Calculated properties

crystal, symmetry, case, functional, result
BaPb3O4, I4mm, +1.5% uniaxial strain along [100], MN15, calculated band gap 4.21 eV
Cu2GeS2Se, "Imm2, orthorhombic", "biaxial ε_∥ = -0.5%, (001) plane", r²SCAN+D3(BJ)-ATM, volume 19.0 Å³ per atom